a rutile TiO2 supercell (8 formula units) with 1 Hf substituting for Ti (monodomain C2/m phase under (110) epitaxial strain of 0%, referred to ideal rutile axes a ≤ b, fixed-strain response at 0 K) was studied in r²SCAN+rVV10 with PBEsol's Born charges and ε∞ (remark: this method missed its lab check; for one orientation of the dopants; undoped rutile TiO2 comes out much too soft), where its average static dielectric constant equals 199, its out-of-plane static dielectric constant equals 181, its zero-frequency relative permittivity along a equals 176, its static dielectric constant along b equals 176 and its ε_c(0) equals 246.

Within transition-state theory on optB88-vdW//r²SCAN+rVV10, the reaction NH2* + tBuCOOH → O2CtBu* + NH3 (tBuCOOH = pivalic acid) on amorphous Si3N4, surface groups: 4.3 NH2/nm² + 4.3 NH/nm² (10 Pa gas pressure, 1.16 nm² cell) (remark: r2SCAN+rVV10 missed its lab check on sticking probabilities; its edge-sharing tetrahedra may be unusually reactive; one patch of a glass that a learned potential made; the slab has a lower form) is found to have an Arrhenius parameter E_a for the rate constant from the adsorbed state at 250 °C of 0.79 eV, a log10 of the rate constant from the adsorbed state in s⁻¹ at 250 °C of 5.5, a decadic logarithm of the reverse reaction rate constant, k in s⁻¹, at 250 °C of 6.7 and a log10 γ (γ = reaction probability per collision) at 250 °C of -2.0.

Within r²SCAN-D4//PBE0-D3(BJ), the gas-phase reaction BMe2(OiPr) → BMe2(OH) + propene (remark: not checked against measurements) is found to have a ΔH_rxn at 298 K of 65.8 kJ mol⁻¹.

A substitutional Ir dopant (IrTa) in bcc Ta was studied in PBEsol (remark: this method missed its lab check), where its ΔE_f at a hydrostatic volume change ΔV/V_0 = -1.5% equals -98 meV, its ΔE_f at a hydrostatic volume change ΔV/V_0 = +1.5% equals 97 meV, its ΔE_f at -2% biaxial strain in the (110) plane equals -123 meV, its ΔE_f at +2% biaxial strain in the (110) plane equals 123 meV, its ΔE^f (σ ∥ [100], ε = -1%) equals -17 meV and its ΔE^f (σ ∥ [100], ε = +1%) equals 18 meV.

Within harmonic transition-state theory on r²SCAN+rVV10//rev-vdW-DF2, SiH4(a) + I(a) → SiH3(a) + HI(a) on NbSi2(10-12) (Si-terminated) (remark: the same calculation in rev-vdW-DF2 missed its lab check on barriers; a lower path, on which other bonds change too, may exist) is found to have a log10 of the forward reaction rate per site in s⁻¹ at unit coverages and 200 °C of -4.7, a log10 of the forward reaction rate per site in s⁻¹ at unit coverages and 300 °C of -1.5, a log10 of the forward reaction rate per site in s⁻¹ at unit coverages and 400 °C of 0.8 and a log10 of the reverse rate constant in s⁻¹ at 300 °C, per site at unit coverages of 9.3.

Within transition-state theory on optB88-vdW//r²SCAN+rVV10 (no better than guessing on published processes), the initial uptake of bis(ethylcyclopentadienyl)ruthenium after the inhibitor benzotriazole (100 Pa; a full layer wherever it stays) on bare Cu(111) versus methylated amorphous SiO2 (a model of SiOCH), with 2.8 Si-CH3 and 1.4 OH per nm² (precursor at 10 Pa) (remark: r2SCAN+rVV10 missed its lab check on sticking probabilities; first steps on ideal surfaces, not a film's selectivity; one patch of a glass that a learned potential made; the slab may have a lower form; this approach missed its lab check on selectivity; uptake on Cu(111) is rough; uptake on SiOCH may be too high) is found to have a lg of the substrate-to-substrate uptake rate ratio, Cu(111) divided by SiOCH, T = 250 °C of -21.3 and a lg of the substrate-to-substrate uptake rate ratio, Cu(111) divided by SiOCH, T = 350 °C of -18.6.

Mo substituting for Si at the coincidence interface of tetragonal MoSi2(110) with Ti(0001) (one antisite atom per 0.71 nm², matched at 4:9 surface cells, rotated by 0.1°, Ti strained by 2.8% and 2.5%) was studied in r2SCAN (remark: this method missed its lab check; an idealized interface, with no sites tried inside the Ti; a lower, rearranged form isn't counted; the conductor would break within itself first), where its change in work of separation per antisite atom (Rice–Wang), antisite on the Ti fracture surface, negative for embrittlement equals 1.65 eV and its change in the work of separation per area (antisite atom on the Ti fracture surface) equals 0.37 J/m².

Within r2SCAN, migration of the B_Si–Vac_Si pair in diamond cubic Si [Fd-3m, No. 227] (path: the lowest for long-range travel, charge 0) (remark: a rival form or path lies close; this method missed its lab check) is found to have a migration volume (positive if pressure raises the barrier) of -9.2 Å^3, a minimum ∂E_m/∂ε_biax over orientations, (001) plane, tensile strain positive of 64 meV/%, a biaxial strain sensitivity of the activation energy for migration, (001) plane, tension positive, signed maximum over orientations of 80 meV/%, a (∂E_m/∂ε)_min over orientations, uniaxial stress along [110], tension positive of -73 meV/% and a largest (most positive) strain coefficient of the migration energy among orientations, under uniaxial tension along [110] of 133 meV/%.